Calculated properties

NbWS3Se (space group P3m1), -1.5% (0001) biaxial strain | GFN1-xTB (tight binding) (remark: doubtful: it relaxed to a cell whose proportions differ from the given one's by over 8%) | V/N 16.6 Å³/atom
Sr2HfNbO6 (space group P4/mmm) | SevenNet-0 (machine-learned potential) | V/N 14.0 Å³/atom
PtTi2 (space group Immm) | DFT (PBEsol) | V/N 16.1 Å³/atom
CsSnI2Br perovskite (space group P4/mmm), atomic ordering with P4/mmm symmetry | SevenNet-0+D3(BJ) (machine-learned potential) | V/N 44.2 Å³/atom